DFT results

- orthorhombic SnGe2ZnO4 (Pmm2): LDA (remark: doubtful: it includes the strain energy of another functional's geometry) energy of mixing from Sn3ZnO4 and Ge3ZnO4 in the Pmm2 structure 6.268 meV/atom